Simulation summary

Task: estimate the r²SCAN result for InNbB2O6 [Pmn2_1].
Answer: position of the strongest infrared absorption band 1323 cm-1, highest infrared intensity among the vibrational modes 3654 km/mol, total infrared intensity 14886 km/mol and ω_LO,max 1521 cm-1

Q: What does r²SCAN+rVV10 and r²SCAN give for GeNF [Cmc21]?
A: The position of the strongest infrared absorption band is 785 cm-1, the highest infrared intensity among the vibrational modes is 709 km/mol, the total infrared intensity is 1825 km/mol and the ω_LO,max is 944 cm-1.

Task: estimate the r²SCAN result for BaGeO3 [P-62m].
Answer: position of the strongest infrared absorption band 799 cm-1, highest infrared intensity among the vibrational modes 708 km/mol, total infrared intensity 2657 km/mol and ω_LO,max 878 cm-1

Task: estimate the r²SCAN+U and HSE06 result for BaCr(PO4)2 [P-3].
Answer: position of the strongest infrared absorption band 945 cm-1, highest infrared intensity among the vibrational modes 7490 km/mol, total infrared intensity 14526 km/mol and ω_LO,max 1152 cm-1

Task: estimate the r²SCAN result for KHAs2O6 [P21/c].
Answer: position of the strongest infrared absorption band 3225 cm-1, highest infrared intensity among the vibrational modes 1816 km/mol, total infrared intensity 7733 km/mol and ω_LO,max 3266 cm-1

Q: What does r²SCAN+rVV10 and r²SCAN give for AgAuCl4 [C2/c]?
A: The position of the strongest infrared absorption band is 343 cm-1, the highest infrared intensity among the vibrational modes is 76.5 km/mol, the total infrared intensity is 297 km/mol and the ω_LO,max is 350 cm-1.

Q: What does r²SCAN give for La2OSeF2 [P6_3/m]?
A: The position of the strongest infrared absorption band is 223 cm-1, the highest infrared intensity among the vibrational modes is 769 km/mol, the total infrared intensity is 3281 km/mol and the ω_LO,max is 486 cm-1.

Task: estimate the r²SCAN result for BaZn2O3 [Immm].
Answer: position of the strongest infrared absorption band 162 cm-1, highest infrared intensity among the vibrational modes 1310 km/mol, total infrared intensity 3784 km/mol and ω_LO,max 607 cm-1

Task: estimate the r²SCAN+rVV10 and r²SCAN result for wurtzite-stannite Ag2HgSnS4.
Answer: position of the strongest infrared absorption band 325 cm-1, highest infrared intensity among the vibrational modes 344 km/mol, total infrared intensity 2086 km/mol and ω_LO,max 360 cm-1

Q: What does r²SCAN and HSE06 give for Ba2IrO5 [Pnma]?
A: The position of the strongest infrared absorption band is 598 cm-1, the highest infrared intensity among the vibrational modes is 1061 km/mol, the total infrared intensity is 7878 km/mol and the ω_LO,max is 742 cm-1.

Q: What does r²SCAN+U and HSE06 give for Ba2TaMoO6 [Fm-3m]?
A: The position of the strongest infrared absorption band is 534 cm-1, the highest infrared intensity among the vibrational modes is 5693 km/mol, the total infrared intensity is 12337 km/mol and the ω_LO,max is 700 cm-1.

Task: estimate the r²SCAN and PBEsol+U result for YbBi2O4Br [P4/mmm].
Answer: position of the strongest infrared absorption band 277 cm-1, highest infrared intensity among the vibrational modes 4055 km/mol, total infrared intensity 6495 km/mol and ω_LO,max 529 cm-1

Q: What does r²SCAN give for Cu2CdSiS4 [Pmn21]?
A: The position of the strongest infrared absorption band is 487 cm-1, the highest infrared intensity among the vibrational modes is 527 km/mol, the total infrared intensity is 2183 km/mol and the ω_LO,max is 537 cm-1.

Task: estimate the r²SCAN result for Mg2GeSe4 [Pnma].
Answer: position of the strongest infrared absorption band 250 cm-1, highest infrared intensity among the vibrational modes 430 km/mol, total infrared intensity 2241 km/mol and ω_LO,max 320 cm-1

Q: What does r²SCAN+rVV10 and r²SCAN give for MgHgSe2 [R3m]?
A: The position of the strongest infrared absorption band is 276 cm-1, the highest infrared intensity among the vibrational modes is 363 km/mol, the total infrared intensity is 984 km/mol and the ω_LO,max is 310 cm-1.

Q: What does r²SCAN give for Zr2Pd2InSb [I-42d]?
A: The position of the strongest infrared absorption band is 191 cm-1, the highest infrared intensity among the vibrational modes is 759 km/mol, the total infrared intensity is 1158 km/mol and the ω_LO,max is 212 cm-1.

Task: estimate the r²SCAN result for Th3N4 [R-3m].
Answer: position of the strongest infrared absorption band 192 cm-1, highest infrared intensity among the vibrational modes 6551 km/mol, total infrared intensity 14451 km/mol and ω_LO,max 627 cm-1

Q: What does r²SCAN give for Ta9O21(PO4) [I-4]?
A: The position of the strongest infrared absorption band is 796 cm-1, the highest infrared intensity among the vibrational modes is 19631 km/mol, the total infrared intensity is 65216 km/mol and the ω_LO,max is 1120 cm-1.

Task: estimate the r²SCAN+rVV10 and r²SCAN result for K3PS4 [Pnma].
Answer: position of the strongest infrared absorption band 545 cm-1, highest infrared intensity among the vibrational modes 495 km/mol, total infrared intensity 2001 km/mol and ω_LO,max 577 cm-1

Q: What does r²SCAN give for wurtzite AlAs?
A: The position of the strongest infrared absorption band is 357 cm-1, the highest infrared intensity among the vibrational modes is 439 km/mol, the total infrared intensity is 692 km/mol and the ω_LO,max is 398 cm-1.
Experimentally, AlAs (zincblende, F-43m) has a zone-centre LO phonon of 402 cm⁻¹.

Task: estimate the r²SCAN result for CaMg2N2 [P-3m1].
Answer: position of the strongest infrared absorption band 478 cm-1, highest infrared intensity among the vibrational modes 2465 km/mol, total infrared intensity 4412 km/mol and ω_LO,max 657 cm-1

Q: What does r²SCAN+U and HSE06 give for La2NiGeO6 [P2_1/c]?
A: The position of the strongest infrared absorption band is 379 cm-1, the highest infrared intensity among the vibrational modes is 1123 km/mol, the total infrared intensity is 8461 km/mol and the ω_LO,max is 676 cm-1.

Q: What does r²SCAN and HSE06 give for BaAuF6 [P-1]?
A: The position of the strongest infrared absorption band is 369 cm-1, the highest infrared intensity among the vibrational modes is 402 km/mol, the total infrared intensity is 1523 km/mol and the ω_LO,max is 619 cm-1.

Q: What does r²SCAN give for CdZn4O5 [I-4m2]?
A: The position of the strongest infrared absorption band is 355 cm-1, the highest infrared intensity among the vibrational modes is 2004 km/mol, the total infrared intensity is 5292 km/mol and the ω_LO,max is 545 cm-1.

Task: estimate the r²SCAN+U and HSE06 result for Ca2GaMoO6 [P2_1/c].
Answer: position of the strongest infrared absorption band 216 cm-1, highest infrared intensity among the vibrational modes 1469 km/mol, total infrared intensity 11658 km/mol and ω_LO,max 781 cm-1

Q: What does r²SCAN give for orthorhombic ZnSnN2 [Pna2_1]?
A: The position of the strongest infrared absorption band is 438 cm-1, the highest infrared intensity among the vibrational modes is 670 km/mol, the total infrared intensity is 3610 km/mol and the ω_LO,max is 694 cm-1.

Task: estimate the r²SCAN result for RbSbB2O6 [Cc].
Answer: position of the strongest infrared absorption band 1349 cm-1, highest infrared intensity among the vibrational modes 2246 km/mol, total infrared intensity 8555 km/mol and ω_LO,max 1491 cm-1

Q: What does r²SCAN+rVV10 and r²SCAN give for In2ZrF6 [C2/m]?
A: The position of the strongest infrared absorption band is 464 cm-1, the highest infrared intensity among the vibrational modes is 1060 km/mol, the total infrared intensity is 3998 km/mol and the ω_LO,max is 583 cm-1.

Q: What does r²SCAN+rVV10 and r²SCAN give for Na2Mg(SO3)2·2H2O [P-1]?
A: The position of the strongest infrared absorption band is 3296 cm-1, the highest infrared intensity among the vibrational modes is 4516 km/mol, the total infrared intensity is 14967 km/mol and the ω_LO,max is 3374 cm-1.

Task: estimate the r²SCAN+U and HSE06 result for CuCrF6 [R-3].
Answer: position of the strongest infrared absorption band 534 cm-1, highest infrared intensity among the vibrational modes 1198 km/mol, total infrared intensity 2470 km/mol and ω_LO,max 604 cm-1

Q: What does r²SCAN give for aluminate sodalite Sr4Al6O12S?
A: The position of the strongest infrared absorption band is 859 cm-1, the highest infrared intensity among the vibrational modes is 6572 km/mol, the total infrared intensity is 12716 km/mol and the ω_LO,max is 928 cm-1.

Task: estimate the r²SCAN+rVV10 and HSE06 result for MnSiS4 [C2/m].
Answer: position of the strongest infrared absorption band 318 cm-1, highest infrared intensity among the vibrational modes 1404 km/mol, total infrared intensity 3707 km/mol and ω_LO,max 491 cm-1